[rev-vdW-DF2] CH₂ adsorbed on Mo(110) already carrying 2.9 (CH₃)₃CN adsorbates per square nanometre, 1.75 nm² surface supercell: minimum adsorbate–surface C–Mo distance = 2.19 Å, minimum adsorbate–surface H–Mo distance = 2.02 Å, r_max(C–H), adsorbate-internal bonds = 1.15 Å
[r²SCAN ΔSCF] a-InGaZnO (In:Ga:Zn = 3:1:1), O atom (of a hydroxyl; neighbours In at 2.20 Å (which has 5 O), In at 2.22 Å (5 O), In at 2.40 Å (6 O); H at 1.003 Å; 1.0 Å from the defect) at interstitial H (charge +1; as a hydroxyl; nearest metals In at 2.6 Å, Ga at 2.7 Å, In at 2.7 Å, In at 2.8 Å and In at 2.8 Å) (remark: a learned potential made the glass; without the cell's charged background, about 0.2 eV higher per unit of positive charge): oxygen 1s core-level binding energy minus its mean value in the film without defects = 1.00 eV
[binary-encounter-Bethe (BEB) theory on G0W0 levels//ωB97X-D3(BJ)] gaseous AuCl2, name: gold dichloride (remark: not checked against measurements): total electron impact ionisation cross-section at 100 eV = 12.3 Å², total electron impact ionisation cross-section at 200 eV = 9.84 Å², total electron impact ionisation cross-section at 500 eV = 5.82 Å², total electron impact ionisation cross-section at 1000 eV = 3.54 Å²
[LAK with a full core hole on r²SCAN geometries] a-InGaZnO (In:Ga:Zn = 1:3:2), O atom (neighbours Ga at 1.79 Å (which has 4 O), Ga at 1.86 Å (4 O), Ga at 2.02 Å (5 O)), undefected host, quenched structure no. 6, broadening width 1 eV, energies corrected to reproduce the experimental peak in ZnO (remark: not checked against measurements; a learned potential made the glass): O K-edge XANES peak height (absolute cross section, peak 1 of 3) = 1.42 Mb, oxygen K-edge photoabsorption cross section at peak 2 of 3 = 0.65 Mb, maximum cross-section of the 3rd of 3 peaks in the O K-edge absorption spectrum = 0.69 Mb
[HSE06 on r²SCAN+rVV10 geometries] orthorhombic antipolar Hf₀.₅Zr₀.₅O₂ (space group No. 61, Pbca) containing zinc on 3.12% of its cation sites and charge-balancing oxygen vacancies on 1.56% of its O sites, 0% biaxial strain relative to the polar phase's (001) plane, lowest-energy orientation for this phase, one Zr₁₆Hf₁₅ZnO₆₃ SQS cell (remark: not checked against measurements): highest occupied electronic level measured from that of the polar Pca2_1 film, with energies lined up at the anions = -0.10 eV, CBM position referenced to the CBM of the polar Pca21 film, using anion alignment = 0.05 eV
[r2SCAN meta-GGA] TiAlN₂ [#141], B bound to the Al vacancy, 3 N adjacent to B, one Ti atom relocated from its regular position to one of the Al sites: energy quantum of the softest of the three localised boron vibrations with the host held fixed = 76 meV, B vibrational energy ħω (middle of three modes, frozen host lattice) = 100 meV, highest vibrational mode energy ħω of B (host atoms fixed) = 106 meV
[r²SCAN+rVV10] bare diamond(100), with symmetric dimers (2×1), C atom (bonded to 3 H and C; C-C 1.49 Å) of intact adsorbed acetylacetone (enol), coverage 0.99 per nm² (remark: at best metastable, as a reacted form is lower): bond distance R(C–H) = 1.09 Å, height along the surface normal, measured from the adsorbate-free slab's topmost heavy atom = 2.5 Å
[r²SCAN+rVV10//rev-vdW-DF2] Co(CO)2 adsorbed on Al/Co-terminated CoAl(110) precovered with 6.6 CO per nm², 0.91 nm² cell (remark: the same calculation in rev-vdW-DF2 missed its lab check on clean surfaces; the energy of spin polarization is rev-vdW-DF2's; the program warned about an electronic state; the layer rearranges into a higher form than its reference, and a lower one may exist; the slab's lower magnetic state isn't used): formation energy relative to Co(s), CH₄(g), H₂O(g) and H₂(g) = 3.90 eV
[r²SCAN+rVV10] H-covered Si0.25Ge0.75(001)-2×1, strained to the lattice of Si (−3.0%), reaction H* + H* → H2(g) (recombinative desorption) at neighbouring atoms of two dimers in one row (Si-H and Si-H), 2.36 nm² surface cell (remark: one random arrangement of the alloy): ZPE correction to the activation barrier = -0.10 eV, ZPE correction to the reaction energy, to the separated products = -0.16 eV
[r²SCAN ΔSCF] argutite (germanium oxide), gold-for-germanium substitution (Au_Ge), charge +1, atom: Ge with 6 O at 1.85 to 1.90 Å, 3.5 Å from the defect (remark: such values missed their lab check): ΔE_B(Ge 2p) relative to the perfect crystal = 0.29 eV, initial-state term of ΔE_B(Ge 2p) (defective minus perfect crystal) = 0.32 eV, screening contribution to the Ge 2p binding-energy shift with respect to the pristine crystal = -0.03 eV
[r²SCAN on r²SCAN+rVV10 geometries] H-covered Ru(0001) (θ = 1 ML, fcc sites), C atom (in a molecule with no bond to the surface; bonded to 3 C and Ru; one of 2 alike) of intact adsorbed Ru(EtCp)2, surface coverage 0.99 nm⁻² (remark: the hole is probably overscreened in this small cell): q_Bader(C) with the core hole (hole charge included) = -1.20 e, increase in the adsorbate's Bader electron population with the core hole (an overestimate of the charge transfer) = 0.26
[DD-RSH-CAM] Al₇BN₈ [#8], nickel-for-aluminum substitution (Ni_Al), ordered-alloy cell, site 4b, N coordination number 4, mean interatomic distance to these N atoms 1.90 Å (remark: this method missed its lab check): lowest stable charge state q = -2 e